First-principles data

According to r2SCAN, Y5RhIr4 intermetallic (P4/mmm) has a magnetic moment of 0.0 μB per atom.
According to r²SCAN+U+rVV10, RbCaMnBr5 (rubidium calcium manganese bromide) (C2/c) has a magnetic moment of 0.0 μB per atom.
At the r²SCAN+U level, Tl2HgUBr8 (thallium mercury uranium bromide) (P2/m) shows a magnetic moment of 0.2 μB per atom.
At the r2SCAN level, Co5Rh intermetallic (C2/m) shows a magnetic moment of 1.8 μB per atom.